According to r2SCAN+D3(BJ)-ATM, GaKPo2 (I4/mcm) has a me* of 0.23 m₀.
At the r2SCAN level, an AgSbSn(110) slab (F-43m) (9.5 Å film) shows an average nearest-neighbour interatomic distance of 2.830 Å, a geometric slab thickness excluding atomic radii of 7.506 Å and a shortest interatomic contact of 2.795 Å.
According to r2SCAN+rVV10, the Ru_Ge defect in Fe3Ge (Pm-3m) (1 in 8) (remark: doubtful: the k-mesh, or the interpolation on it, may be too coarse) has a total magnetic moment per cell of 62.32 μ_B.
According to r2SCAN, the neutral Va_Ag defect in Ag2Cu3 (P42/m) (30-atom cell) has a near-Fermi-level density of states (DOS, window half-width ≈ 0.4 eV) of 0.281 states/eV per atom.
According to r2SCAN+rVV10, a Mo2Nb2Zr(001) slab (Cmcm) (4.7 Å film) has a γ_surf of 2.53 J m-2.
According to r2SCAN+SOC, MoTa2Ti6 (P-3) has a near-Fermi-level density of states (DOS, window half-width ≈ 0.2 eV) of 0.937 states/eV per atom.
At the r2SCAN+SOC level, the (110) surface of Zr3Au (P4/mmm) (6.8 Å film) shows a γ_surf of 1.68 J m-2.
According to SevenNet-l3i5 (machine-learned potential), stannite Cu2HgGeTe4 (I-42m) has a G_Hill of 16.13 GPa, a Young's modulus E in the Hill approximation of 43.20 GPa, a stiffness matrix element C11 of 57.61 GPa, a stiffness matrix element C12 of 37.44 GPa, a stiffness matrix element C13 of 38.75 GPa and a stiffness matrix element C33 of 58.02 GPa.